Calculated properties

## PbTi$_{2}$HfO$_{6}$ (R32, #155)
AM05 results
net magnetization: 0.13 μ_B/atom

## double perovskite Ba$_{2}$MnMoO$_{6}$ (Fm-3m, #225)
MS2 results
net magnetization: 0.10 μ_B/atom

## rock-salt VO (Fm-3m), +3% biaxial strain in the (110) plane
HSE03 results
net magnetization: 0.00 μ_B/atom

## Ni2MnGa (Fm-3m)
DFT (PBE) results
net magnetization: 1.00 μ_B/atom
experiment: saturation moment per atom 1 μB (bulk samples)

## RuCoPtNi (Pmmm, #47), in the FeCoPtNi lattice
DFT (PBE) results
net magnetization: 0.57 μ_B/atom

## LuMnPb4 (P2/m)
DFT (PBE) results
net magnetization: 0.00 μ_B/atom

## WReS$_{4}$ (P-6m2, #187), at 4 GPa
DFT-LDA results
net magnetization: 0.00 μ_B/atom

## Ba$_{4}$MnNiO$_{6}$ (Cc, #9)
PBE+U results
net magnetization: 0.25 μ_B/atom